DFT results

Compound; Space group; System; Theory; Remark; Result
Ca₂MnSbO₆; C2/m, No. 12; -; HSEsol; not the ground state; "calculated widest DOS gap near the Fermi level EF 2.314 eV; calculated energy gap between occupied and unoccupied states 2.314 eV; maximum site-projected spin moment 3.486 Bohr magnetons"
Ta₃Mo; C2/m, No. 12; -; PBEsol; -; atomic volume 17.0 Å3/atom
(112̄0)-oriented BaLa₂Pt surface; R3̄m, No. 166; 6.3 Å slab; r2SCAN+SOC; -; surface energy σ 0.69 J/m²
(101)-oriented Ca₃Ag₂Zn surface; P4/mmm, No. 123; 13.8 Å slab; r2SCAN; -; "mean nearest-neighbor separation 3.090 angstrom; slab thickness d between the centres of the outermost atoms 12.53 angstrom; shortest nearest-neighbor distance 2.917 angstrom"
Sr₃IrN₃; P6₃/m, No. 176; -; SG4; -; N(E) within ~0.4 eV of EF 0.635 states/eV per atom
GaAl₃N₂As₂; Pm, No. 6; neutral vacant gallium site, 32 atoms per supercell; r2SCAN; doubtful: the result may have an error that comes from the set-up or the analysis; average outward breathing displacement of the defect's nearest neighbours 0.458 angstrom
Nb2WMo; -; (110) film, about 9 Å thick; WC; -; N(E) within ~0.2 eV of EF 0.887 states/eV per atom
CaMgIn; P4/nmm; (100) surface, 8.9 Å film; PBEsol; -; surface energy σ 0.80 J/m²
Hf₆Ir₅Rh; P1̄, No. 2; -; r2SCAN; -; "a 4.366 angstrom; cell length b 6.482 angstrom; unit-cell edge length c 8.027 angstrom"
Cu₂MoSe₄; P4̄2m, No. 111; two-dimensional crystal, layer number N = 1; LAK; -; calculated band gap Eg 1.12 eV
B2 CoGa; Pm-3m; Sn substituting for Co, 1 in 16; r2SCAN+rVV10; -; energy of substitution 2.69 eV
CaTiF₅; C2/c, No. 15; -; r2SCAN+rVV10; -; maximum site-projected spin moment 0.753 Bohr magnetons
(112̄0)-oriented W₄Mo₃ surface; R3m, No. 160; 6.7 Å slab; HSE06; -; WF 4.81 eV
ScSi (scandium monosilicide); Pnma, No. 62; (001) surface plane, 5.3 Å slab; LDA; -; WF 3.92 eV
Ca₃Y₃AgS₈; R3̄m, No. 166; neutral vacant sulfur site (6-fold site), 30-atom supercell, referenced to the pure elements; HSE06; -; formation energy E_f 4.99 eV
Sc2NiAs; Amm2; (010) surface, 7.3 Å film; BEEF-vdW; -; WF 3.78 eV
Ca₂Ir₃ZnGa₄; P4̄m2, No. 115; -; PBEsol; -; N(E) within ~0.4 eV of EF 0.458 states/eV per atom
(100)-oriented MgTl₂SiTe₄ surface; I4̄2m, No. 121; 12.5 Å slab; TM; doubtful: it includes the strain energy of another functional's geometry; surface energy σ 0.26 J/m²
Sc₃SiC; Pm3̄m, No. 221; neutral silicon-on-carbon antisite, 35 atoms per supercell; r2SCAN; -; "average outward breathing displacement of the defect's nearest neighbours 0.158 angstrom; greatest distance moved by any host atom 0.158 angstrom"
Cu₃V₂O₈ (copper(II) orthovanadate); P1̄, No. 2; hafnium replacing vanadium, 1/4 substitution; PBEsol+U; doubtful: the moment doesn't fit the electron count, so bands are partly filled on this k-mesh; "net spin magnetisation per cell 4.066 Bohr magnetons; maximum site-projected spin moment 0.694 Bohr magnetons"
VIr₂; I4₁/amd, No. 141; -; PET-OMat-S (machine-learned potential); -; "VRH shear modulus G 147.6 GPa; aggregate Young's modulus Y (VRH) 378.6 GPa; second-order elastic constant C11 450.4 GPa; second-order elastic constant C12 224.0 GPa; second-order elastic constant C13 203.4 GPa; second-order elastic constant C33 452.9 GPa"
(101̄1)-oriented Mg₄YCu₂ surface; R3̄m, No. 166; 12.2 Å slab; r2SCAN; -; WF 3.70 eV
α-NbPd₃; -; lithium replacing palladium (site 2 of 2), 1/27 substitution; PBEsol; -; N(E) within ~0.4 eV of EF 0.503 states/eV per atom
PtSnMoS₆; P312, No. 149; two-dimensional crystal, layer number N = 1; rVV10; doubtful: the cells may differ in a second way, such as a distortion that only some of them made, so their differences needn't come from the stated change; VBM depth below vacuum 6.13 eV
SrSiV₂O₈; P3̄, No. 147; neutral vacant oxygen site (3-fold site), 36 atoms per supercell; vdW-DF-C09; -; "net spin magnetisation per cell 2 Bohr magnetons; maximum site-projected spin moment 0.873 Bohr magnetons"
Cr₂₃C₆; Fm3̄m, No. 225; gold replacing chromium (4-fold site), 1/23 substitution; r2SCAN; -; "a 10.54 angstrom; avg. dopant–NN distance (4 neighbors) 2.590 angstrom; volume change per atom 1.545 %"
CoAuSn₄; -; (101̄0) slab, roughly 8 Å in thickness, corresponding to a {211} face of the cubic parent; optB86b-vdW; -; WF 4.51 eV
Mg₅ZnO₆; R32, No. 155; boron replacing zinc, 1/4 substitution; PBEsol; -; energy of substitution 1.31 eV
C15 ZrIr₂; -; -; LDA; doubtful: it includes the strain energy of another functional's geometry; formation energy per atom -0.66 eV atom⁻¹
Ti3WNi2; P4/mmm; (110) surface, 6.6 Å film; r2SCAN; -; N(E) within ~0.2 eV of EF 1.230 states/eV per atom
BaAgSbSe3; P21/m; (010) surface, 6.3 Å film; HISS+SOC; -; calculated band gap Eg 1.34 eV
VIr2Al8; Immm; Ge substituting for Al (next to 7 Al, 3 Ir and 1 V), 1 in 32; r2SCAN; -; energy of substitution 0.91 eV